First-principles data

With LAK, we obtain for Ga2B2P3Sb [R3m] (+1.5% biaxial strain in the (0001) plane) a computed bandgap of 0.88 eV.
Calculations on AgHSe [Cc, no. 9] with WC yield a computed bandgap of 0.54 eV.
With AM05, we obtain for RuNi5Cu2 [P-6m2] a computed bandgap of 0.00 eV.
With HSEsol, we obtain for ScSi2 (scandium disilicide) [I41/amd, no. 141] a computed bandgap of 0.00 eV.
With HSE, we obtain for C8Hf2Mo3Ta3 [P2/m, no. 10] a computed bandgap of 0.00 eV.
With r2SCAN-L, we obtain for N2SrZr [I-42d, no. 122] a computed bandgap of 2.43 eV.
Calculations on AlFe2Ti [P4/mmm, no. 123] (-0.75% (100) biaxial strain) with PBEsol+SOC yield a computed bandgap of 0.00 eV.
Calculations on PbCd2ZnSe4 [Cm] with B3LYP yield a computed bandgap of 1.25 eV.